1. bixbyite In2O3, Os_In defect, In site, CN = 6 (O), d_avg = 2.19 Å, M = 2 μB (q = +3), 3 μB (q = +2), metastable at q = +2: HSE06 (remark: the host also self-traps holes; such energies were too low in their lab check) vertical photoionization energy (hole release from charge +3) 2.11 eV
2. ordered Hf0.5Zr0.5O2 (Pc), (H_i–Mg_Hf) defect complex, polar orthorhombic phase, Hf and Zr in alternate (001) planes, charge 0, spin 1/2, about C1 symmetry, nucleus: O with 1 Hf at 2.00 Å, 1 Zr at 2.10 Å and 1 Mg at 2.13 Å, 2.65 Å from the atom with the most spin: HSE06 (remark: this charge is never the stable one) principal ¹⁷O hyperfine value (smallest in size) -0.82 MHz, principal ¹⁷O hyperfine value (middle in size) -1.07 MHz, principal ¹⁷O hyperfine value (largest in size) -24.0 MHz, core-polarization part of the isotropic ¹⁷O hyperfine coupling 6.28 MHz
3. monoclinic ZrO2 (P21/c), Al on Zr's site next to Ta on Zr's site, charge -1, spin 1/2, about C1 symmetry, nucleus: Zr with 7 O at 2.06 to 2.34 Å, 3.24 Å from the atom with the most spin: PBEsol on HSE06 geometries net spin on the atom (in its Voronoi cell) 0.099 electrons
4. non-crystalline InGaZnO4 formed by cooling at 3 kelvin per picosecond, O atom (of a hydroxyl; neighbours Zn at 2.10 Å (which has 4 O), In at 2.17 Å (5 O), In at 2.65 Å (6 O); H at 0.974 Å; 0.97 Å from the defect) at interstitial H (charge +1; as a hydroxyl; nearest metals Ga at 2.4 Å, Zn at 2.5 Å, In at 2.6 Å, In at 3.1 Å and Zn at 3.1 Å): LAK with a full core hole on r²SCAN geometries (remark: such values missed their lab check; a learned potential made the glass) shift of the onset of the O K-edge absorption (relative to the same atom without the defect) 1.74 eV, shift of the centroid of the O K-edge absorption (relative to the same atom without the defect) 0.74 eV
5. interstitial H near the interface of SiO2 on Si(001), 0.6 Å into the amorphous SiO2 from interface 1, bonded to 2 Si at charge +1, bonded to 1 Si at charge -1: HISS (remark: one site in one model; its rebonding leaves an atom further out short of a bond; its depth differs with its charge; the same calculation in HSE06 missed its lab check) effective correlation energy U (charge 0) -0.03 eV
6. bare (0001)-oriented slab of hexagonal La2O3, Cl atom (bonded to 3 La of the surface) of reacted SiMe3Cl (split into C3H9Si (on O) and Cl (on La)), surface coverage 0.83 nm⁻²: PBEsol ΔSCF on r²SCAN+rVV10 geometries (remark: not checked against measurements; other products may be lower; a little less sure, as it converged slowly) core-level Cl 2p3/2 binding-energy shift (relative to Cl bonded to Si in gaseous SiMe3Cl) -2.89 eV
7. YCl2···SiCl4 product complex formed by gas-phase abstraction from YCl3 by SiCl3, doublet state: PBE0-D3(BJ)//ωB97X-D3(BJ) (remark: not checked against measurements) enthalpy at 298 K relative to the separated reactants -67.6 kJ/mol
8. Rh_4 on hydroxylated m-HfO2(-111) (2.3 terminal and 2.3 bridging OH groups per nm²), putative global minimum, unreacted with the surface: PBEsol (remark: the same calculation in r2SCAN+rVV10 missed its lab check; may include a change of the surface itself; rests on an intact structure that is metastable against reacting with the surface) binding energy per atom against isolated adatoms (positive if bound) 0.84 eV, energy to detach one atom as an isolated adatom 2.34 eV
9. elementary step RhCl(PF3)2* → RhCl(PF3)* + PF3* on Rh(211) at an H precoverage of 11.2 nm⁻², slab cell with a surface area of 1.78 nm²: r²SCAN+rVV10//rev-vdW-DF2 (remark: the same calculation in rev-vdW-DF2 missed its lab check on clean surfaces' barriers; an earlier saddle may be higher; the slab's lower magnetic state isn't used; a reactant or product has no intact minimum) energy of the transition state relative to the gas-phase reactant -3.94 eV
10. 4H-SiC (P6_3mc), vanadium-for-Si substitution complexed with a Mg-for-Si substitution, 4H polytype, charge 0, spin 1/2, on the hexagonal site of Si and the quasi-cubic site of Si, about C1 symmetry, nucleus: Si with 4 C at 1.86 to 1.89 Å, 1.86 Å from the atom with the most spin: HSE06 (remark: the isotropic part lacks core polarization) principal ²⁹Si hyperfine value (smallest in size) 24.9 MHz, principal ²⁹Si hyperfine value (middle in size) 25.2 MHz, principal ²⁹Si hyperfine value (largest in size) 25.9 MHz
11. SiO2(101) (α-cristobalite, 4.9 single silanols/nm²), reaction O-Al(OH)(OiPr)* + H2O → O-Al(OH)2* + iPrOH (co-reactant's ligand exchange; following O-H* + AlMe2(OiPr) → O-AlMe(OiPr)* + CH4 and then O-AlMe(OiPr)* + H2O → O-Al(OH)(OiPr)* + CH4; the grafted Al is bonded to one O and one OH of the surface), A_cell = 1.63 nm²: r²SCAN+rVV10 zero-point correction to the activation barrier (from the adsorbed state) -0.12 eV, zero-point correction to the transition-state energy (relative to the separated reactants) -0.03 eV, zero-point correction to the adsorption energy before reaction 0.09 eV, zero-point correction to the reaction energy (from the separated reactants to the separated products) 0.07 eV
12. elementary step H2O2_ad → 2 OH_ad on Mo(110) with an O precoverage of 10.7 × 10¹⁴ atoms/cm², slab cell with a surface area of 1.12 nm²: RPBE//rev-vdW-DF2 (remark: the layer has a lower arrangement that the search missed; any barrier to entering the layer is left out; no saddle, as the path falls straight to the products) energy of the proposed path's top relative to the gas-phase reactant -0.01 eV
13. orthorhombic Si2N2O (Cmc2_1), interstitial S diffusion, path: the lowest for long-range travel along one line, charge 0: HSE06 (remark: not checked against measurements) migration barrier 0.55 eV
14. amorphous In-Ga-Zn oxide (In:Ga:Zn = 1:4:1), O atom (bonded to 1 Ga and 2 Zn; 2.44 Å from the defect) at an O vacancy holding one H (charge -1; as H on metal; the missing O was bonded to 3 Ga and 1 Zn; nearest metals Ga at 1.5 Å, Ga at 1.8 Å, Zn at 2.2 Å, Ga at 2.4 Å and Zn at 3.4 Å): r2SCAN (remark: not checked against measurements; a learned potential made the glass; it may ionize in a larger cell; metals trap two of the electrons, and in HSE06 such forms are almost never as stable as charge +1; without the cell's charged background, about 0.2 eV higher per unit of positive charge; with the core hole its sign may differ) initial-state O 1s binding-energy shift (relative to its element's mean in the defect-free film) -1.17 eV, initial-state O 1s binding-energy shift (relative to the same atom without the defect) -0.33 eV
15. a C dangling bond (backed by three Si) near the interface of Al2O3 on 4H-SiC(0001), 0.9 Å into the 4H-SiC from interface 2, the C face, (000-1), of 4H-SiC against Al2O3, total charge 0, reaction: C-H → bare C + H on a nearby anion: HISS (remark: one path at one site in one model; a higher saddle may be missing; the same calculation in HSE06 missed its lab check) forward barrier 4.15 eV, reverse barrier 0.87 eV
16. hexagonal Ru (P6_3/mmc), Mo_Ru + O_i defect complex, 96-site supercell, pair separation 2.78 Å, 3 common host neighbors, O coordinated by 4 Ru: r2SCAN shortest O-Ru distance 1.88 Å
17. amorphous In-Ga-Zn oxide (In:Ga:Zn = 5:1:3), In atom (with a share of the trapped electrons; neighbours O at 2.14, 2.26, 2.28, 2.34 and 2.39 Å; nearest metal In at 2.86 Å; 2.01 Å from the defect) at an O vacancy holding one H (charge -1; as H on metal; the missing O was bonded to 3 In and 1 Zn; nearest metals In at 2.0 Å, In at 2.0 Å, Zn at 2.3 Å, In at 2.5 Å and In at 3.7 Å): HSE06 ΔSCF on r²SCAN geometries (remark: not checked against measurements; a learned potential made the glass; it may ionize in a larger cell; metals trap two of the electrons, and in HSE06 such forms are almost never as stable as charge +1; without the cell's charged background, about 0.2 eV higher per unit of positive charge) core-level In 3d binding-energy shift (relative to its element's mean in the defect-free film) -0.59 eV
18. wz-CdSe (P6_3mc) with 2.78% Ga substitution on the Cd sublattice, 4.9×10²⁰ cm⁻³, ordered neutral dopants, r2SCAN+rVV10 lattice parameters of the pristine host, spin-orbit coupling neglected: HSE06 on r²SCAN geometries (remark: not checked against measurements) shift of the valence band edge on doping (aligned at the host's cores) -0.037 eV, spectral weight kept by the valence band edge 96 %, share of the valence band edge on Ga 0.1 %, shift of the conduction band edge on doping (aligned at the host's cores) -0.157 eV, spectral weight kept by the conduction band edge 95 %, share of the conduction band edge on Ga 4.3 %
19. clean Ir(111), ordered monolayer of the thiol C11H24S (R-SH → RS* + ½ H2, R = undecyl), 1-molecule cell, 5.24 molecules/nm²: r²SCAN+rVV10 on rev-vdW-DF2 geometries (remark: not checked against measurements; a thicker slab probably binds a little more strongly) reaction energy per molecule (from the uncoated surface and the gas, negative if favourable) -2.55 eV
20. diamond cubic Si (Fd-3m), (Mn_i–Ga_Si) defect complex, charge +1, spin 5/2, about C3v symmetry, nucleus: Mn with 1 Ga at 2.47 Å and 9 Si at 2.52 to 2.82 Å, part of the defect and with the most spin: r²SCAN on HSE06 geometries (remark: transition-metal guests' couplings missed their lab check; the orbital term is left out, and may be large) isotropic ⁵⁵Mn hyperfine coupling a -46.1 MHz, axial ⁵⁵Mn hyperfine coupling b (A∥ = a + 2b) -1.32 MHz
21. gas-phase protolysis TiCpCl3 + HI → TiCl3I + CpH: ωB97X-D3(BJ) Ti-I distance (new bond in the first product) 2.50 Å, Ti-I Mayer bond order (new bond in the first product) 1.30, Hirshfeld charge on the Ti in the first product 0.36 e, H-C distance (new bond in the second product) 1.11 Å, H-C Mayer bond order (new bond in the second product) 0.92
22. reaction CO* → C* + O* on Al-terminated γ-TiAl(110) precovered with 13.9 N per nm², slab cell with a surface area of 1.37 nm²: r²SCAN+rVV10//rev-vdW-DF2 (remark: not checked against measurements; the surface itself rearranges; the layer rearranges into a higher form than its reference, and a lower one may exist; the layer rearranges into a lower form than its reference; an adsorbed state may be short-lived; the layer has a lower arrangement that the search missed; may include a further rebuilding of the surface; the slab's lower magnetic state isn't used) reaction energy (each species adsorbed separately) -2.08 eV
23. glassy Ga2O3, O atom (bonded to 3 Ga; 2.92 Å from the defect) at an O vacancy with one H 2.9 Å away (charge -1; as H on metal; the missing O was bonded to 3 Ga; the metals nearest to the vacant site are Ga at 1.3 Å, Ga at 1.6 Å, Ga at 2.6 Å, Ga at 3.5 Å and Ga at 3.5 Å): r2SCAN (remark: not checked against measurements; a learned potential made the glass; metals trap two of the electrons; without the cell's charged background, about 0.2 eV higher per unit of positive charge; with the core hole its sign may differ) initial-state O 1s binding-energy shift (relative to its element's mean in the defect-free film) -0.24 eV, initial-state O 1s binding-energy shift (relative to the same atom without the defect) -0.07 eV
24. amorphous In-Zn oxide (In:Zn = 1:1), In atom (bonded to 6 O at 2.09 to 2.31 Å), defect-free, quenched sample 7: r2SCAN (remark: such values missed their lab check, which had only other elements; a learned potential made the glass) quadrupole coupling C_Q of ¹¹⁵In 134 MHz, field-gradient asymmetry η 0.47
25. Se on Si's site near the interface of pseudomorphic Si0.75Ge0.25 on Si(001), 2.1 Å into the Si0.75Ge0.25 from interface 1, site bonded to 4 Si: HSE06 (remark: one site in one model) net spin moment (charge state +1) 1 μB, length of the Se atom's shortest bond, to Si (charge state +1) 2.506 Å, intrinsic atomic orbital (IAO) charge of the Se atom (charge state +1) 0.00 e, largest Hirshfeld spin of one atom, on Si (charge state +1) 0.11 μB
26. elementary step *MoH2 → *MoH + *H on tetragonal-phase MoSi2(110) with mixed Mo/Si termination: rev-vdW-DF2 Mo-H distance in the transition state (breaking bond) 2.93 Å, magnitude of the transition state's imaginary frequency (rigid slab) 225 cm-1, net Bader charge on the adsorbate in the transition state -0.61 e, zero-point correction to the forward barrier -0.07 eV
27. cubic ZrN (Fm-3m), Be_Zr defect: PBEsol on r²SCAN geometries (remark: not checked against measurements) solution energy (against bulk Be and bulk Zr) 3.27 eV
28. clean (100) facet of the cubic polymorph of TaN (distorted structure), In atom (bonded to 3 C, and to N of the surface) of intact adsorbed InMe3, surface coverage 0.65 nm⁻²: RPBE ΔSCF on r²SCAN+rVV10 geometries (remark: its lab check passed, but had no case like this; the thin slab distorts; the surface is metastable, as it has a lower form; the slab is probably too thin, so it may be 0.4 eV off; its calibration, in a metal, may not carry over; at best metastable, as a reacted form is lower) core-level In 3d5/2 binding energy (from the Fermi level, calibrated to one measured line) 445.07 eV
29. tetragonal Ta4N5 (I4/m), Ca_Ta defect: r2SCAN (remark: not checked against measurements) solution energy (against bulk Ca and bulk Ta) 0.40 eV
30. iodine-passivated Ge(100)-2×1 surface with one iodine atom on each dimer atom, etch step (*Ge)2(*GeI)GeI + HCl(g) → (*Ge)2GeICl + *GeHI (HCl breaking the Ge-Ge dimer bond), A_cell = 1.28 nm²: RPBE//r²SCAN+rVV10 (remark: r2SCAN+rVV10 missed its lab check on barriers) activation barrier (from the adsorbed state) 2.77 eV, transition-state energy (relative to the separated reactants) 2.78 eV, reverse barrier 0.83 eV
31. GeO2 with an amorphous structure, reaction Ge-O + NH3 → Ge-NH2 + H-O of one molecule with one Ge-O bond, averaged over 3 representative bonds: r²SCAN on r²SCAN+rVV10 geometries (remark: the same calculation in r2SCAN+rVV10 missed its lab check on reaction energies; a learned potential made the glass; at some sites the attacked bond doesn't fully break; at some sites it includes a lasting rearrangement of the glass) reaction energy (from the free gas and the empty glass, negative if favourable) 0.29 eV
32. the gas-phase dissociative ionization e⁻ + Y(iPr)Cl2 → Y(iPr)Cl⁺ + Cl + 2 e⁻: r²SCAN-D4//ωB97X-D3(BJ) (remark: not checked against measurements) thermochemical threshold energy at 0 K 10.94 eV